compound; symmetry; system; theory; remark; result
ordered Ag2ZnSn0.5Si0.5O4; P1; -0.8% (100) biaxial strain; MACE-MPA-0 (machine-learned potential); -; "energy relative to the unstrained cell 0.541 meV/atom; mean in-plane stress, positive in tension -0.721 GPa"
rhombohedral graphite (carbon); R-3m; -0.5% uniaxial deformation along [11-20]; LDA; -; "energy relative to the unstrained cell 1.052 meV/atom; uniaxial stress, positive in tension -5.522 GPa"
epsilon-Au3In; -; +1.5% (001) biaxial strain; r2SCAN; doubtful; energy relative to the unstrained cell 3.231 meV/atom
KYbBr3; Pm-3m; -0.75% (111) biaxial strain; PBEsol; 4f levels left out; "energy relative to the unstrained cell 0.402 meV/atom; mean in-plane stress, positive in tension -0.234 GPa"
PdPt2Sb2; R-3m; +1% uniaxial deformation along [11-20]; SevenNet-0 (machine-learned potential); -; "energy relative to the unstrained cell 0.034 meV/atom; uniaxial stress, positive in tension 0.070 GPa"
CrSi (chromium monosilicide); P213; -3% uniaxial deformation along [110]; MACE-MPA-0 (machine-learned potential); -; "energy relative to the unstrained cell 8.974 meV/atom; uniaxial stress, positive in tension -7.366 GPa"
Na2H11PO8; Pmn21; +3% uniaxial deformation along [100]; PET-OMat-S+D3(BJ) (machine-learned potential); -; "energy relative to the unstrained cell 1.200 meV/atom; uniaxial stress, positive in tension 1.273 GPa"
LiNbO3-type lithium metatantalate; -; +3.38% shear deformation between [0001] and [11-20]; SevenNet-l3i5 (machine-learned potential); -; "energy relative to the unstrained cell 2.629 meV/atom; shear stress 2.278 GPa"
21H-carborundum; P3m1; +3% (0001) biaxial strain; r2SCAN; -; "energy relative to the unstrained cell 33.70 meV/atom; mean in-plane stress, positive in tension 16.39 GPa"
TaWS2Te2; P3m1; -2.4% (0001) biaxial strain; r2SCAN+D3(BJ); -; "energy relative to the unstrained cell 12.40 meV/atom; mean in-plane stress, positive in tension -3.901 GPa"
Fe3Ge; Fm-3m; -1% (110) biaxial strain; PBEsol; doubtful; energy relative to the unstrained cell 3.016 meV/atom
In3AlAs2Sb2; P-4m2; +3.6% uniaxial strain along [100]; BEEF-vdW; -; "energy relative to the unstrained cell 7.107 meV/atom; uniaxial stress, positive in tension 2.016 GPa"
In2Al6As6BiSb; Cm; +1.5% shear strain between [100] and [010]; MACE-MPA-0+D3(BJ) (machine-learned potential); -; "energy relative to the unstrained cell 0.390 meV/atom; shear stress 0.323 GPa"
Mg6SnSiNF; F-43m; -2.4% uniaxial deformation along [111]; PBEsol; -; "energy relative to the unstrained cell 3.348 meV/atom; uniaxial stress, positive in tension -2.739 GPa"
Y2Co4Si3P; P4mm; -2% uniaxial strain along [110]; PET-OMat-S (machine-learned potential); -; "energy relative to the unstrained cell 4.234 meV/atom; uniaxial stress, positive in tension -4.907 GPa"
In3Al2N2P3; R3m; -1% biaxial strain in the (0001) plane; r2SCAN; -; "energy relative to the unstrained cell 2.560 meV/atom; mean in-plane stress, positive in tension -2.039 GPa"